DFT results

We ran DFT-r2SCAN on alpha-thorium dicarbide (space group No. 15) and found that its colour CIELAB (L*) is 86, its colour CIELAB (a*) is -6, its colour CIELAB (b*) is 18 and its colour CIELAB (C*) is 19.
We ran DFT-r2SCAN on Sc2Pd9Sb (space group P4/mmm) and found that its field gradient Vzz (Sc) is 0.36 ×10²¹ V/m², its field gradient's asymmetry (Sc) is 0.00, its quadrupole coupling size (Sc) is 1.89 MHz, its highest NQR line (Sc) is 0.406 MHz, its field gradient Vzz (Sb) is 2.56 ×10²¹ V/m² and its field gradient's asymmetry (Sb) is 0.00.
We ran DFT-r2SCAN on hexagonal Sc3RuGa3Sn2 (space group No. 189) and found that its interband ε2 (3 eV) is 24 and its interband ε2 (5 eV) is 9.6.
We ran DFT-r2SCAN on cubic antiperovskite Ca3BiN and found that its distance to the next valence band is 0.00 eV.
When orthorhombic BiCuPdTe3 (space group No. 19) is calculated with r2SCAN+rVV10, the distance to the next valence band is 0.00 eV.
We ran r2SCAN+rVV10 shifted to the HSE06 gap on trigonal CsCdAsBr6 (space group No. 149) and found that its onset of direct absorption at 1 per μm is 4.02 eV, its theoretical onset above band gap is 0.09 eV, its onset of direct absorption at 10 per μm is 4.02 eV, its direct absorption at 589 nm is 0.00 per μm and its efficiency of an ideal solar cell 0.5 μm thick by direct absorption is 0.0 %.
When monoclinic Ca4LaPd2 (space group No. 11) is calculated with DFT-r2SCAN, the mean Bader basin volume (Ca) is 20.0 Å³, the mean Bader basin volume (La) is 33.4 Å³ and the mean Bader basin volume (Pd) is 48.4 Å³.
We ran DFT-r2SCAN on orthorhombic manganese germanium nitride (space group No. 33) and found that its formation energy is -0.40 eV/atom.